Simulation summary

crystal & space group & system & theory & result \\
\hline
monoclinic CrGaSe3 & P21/m & without spin polarization & r²SCAN+rVV10 & mass per unit volume 5.775 g/cc; nearest-neighbor distance averaged over all atoms 2.340 Å \\
Cu2PbSeTe2 & Cmc21 & - & r2SCAN & mass per unit volume 6.584 g/cc; nearest-neighbor distance averaged over all atoms 2.519 Å; cell length a 12.92 Å; cell length b 7.320 Å; cell parameter along the c axis 7.133 Å; mean distance d_avg of the 4 nearest atoms from the Pb site 2.920 Å \\
HfMnRhFe & P-42m & - & PBEsol & mass per unit volume 11.56 g/cc; nearest-neighbor distance averaged over all atoms 2.606 Å; cell length a 6.138 Å; cell parameter along the c axis 5.982 Å \\
rhombohedral Sn2Pb3S2Se3 & R3m & - & r2SCAN & mass per unit volume 7.013 g/cc; nearest-neighbor distance averaged over all atoms 2.986 Å; cell length a 4.266 Å; cell parameter along the c axis 52.29 Å; mean distance d_avg of the 6 nearest atoms from the Pb site 3.035 Å \\
orthorhombic SrAg2Sn2 & Pmmn & - & r2SCAN & mass per unit volume 7.039 g/cc; nearest-neighbor distance averaged over all atoms 2.919 Å; cell length a 4.653 Å; cell length b 4.672 Å; cell parameter along the c axis 11.73 Å; mean first-shell distance at the Ag site 2.894 Å \\
Ta4TiVFe2 & P4/mmm & - & PBEsol & mass per unit volume 13.07 g/cc; nearest-neighbor distance averaged over all atoms 2.657 Å; cell length a 3.058 Å; cell parameter along the c axis 12.70 Å; mean distance d_avg of the 14 nearest atoms from the V site 2.845 Å \\
rhombohedral Ag3NbS3Te & R3m & - & HSE06 & mass per unit volume 4.492 g/cc; nearest-neighbor distance averaged over all atoms 2.441 Å; cell length a 8.983 Å; cell parameter along the c axis 10.16 Å; mean distance d_avg of the 3 nearest atoms from the Nb site 2.303 Å \\
orthorhombic ZrIr & Pmma & - & r2SCAN & mass per unit volume 13.18 g/cc; nearest-neighbor distance averaged over all atoms 2.809 Å; cell length a 4.660 Å; cell length b 3.062 Å; cell parameter along the c axis 5.005 Å; mean distance d_avg of the 12 nearest atoms from the Zr site 2.970 Å \\